Computed values

## Fe3CoB3 in Pmc21
r2SCAN results
remark: the magnetic order is undecided
total magnetic moment per atom: 1.1 μ_B/atom

## Mn3F8 in P21/c
r²SCAN+U results
total magnetic moment per atom: 1.2 μ_B/atom

## AuF₆HfIn in P2₁, #4
r2SCAN results
calculated bandgap: 0.0 eV

## Ca₃MgO₆Tc in R-3c, #167
r2SCAN results
volume: 12 Å3/atom